Computed values

[r2SCAN+rVV10] HCl-dosed hydroxylated m-ZrO2(-111), 4.5 bridging OH/nm² before dosing and 1.5 HCl/nm² adsorbed, 1.33 nm² surface cell (remark: a rebuilt layer, which a real surface needn't reach): number of back bonds broken in the simulation cell = 4